Calculated properties

| Compound | Space group | Functional | Formation energy [eV per atom] |
|---|---|---|---|
| monoclinic HfVO4 (hafnium vanadium oxide) | #13 | r²SCAN+U | -3.17 |
| trigonal Ga4V2O9 (gallium vanadium oxide) | #165 | r²SCAN+U | -2.26 |
| AgIn3Sb2Te2 | P-4m2 | r²SCAN+rVV10 | -0.26 |
| cubic SrIn2O4 (strontium indium oxide) | #227 | r2SCAN meta-GGA | -2.18 |